Computed values

HSE06 hybrid DFT gives iodine incorporated on the tellurium sublattice (I_Te) (site 1 of 2) in Mo3NbSe6Te2 (space group No. 156) (1 of 8 replaced) a density of states within about 0.4 eV of the Fermi energy of 0.265 states/eV per atom.